DFT results

compound & symmetry & method & K$_{0}$ [GPa] \\
\hline
Ge1 Si9 W5 & Fmm2 & PET-MAD-S 1.6 (machine-learned potential) & 199 \\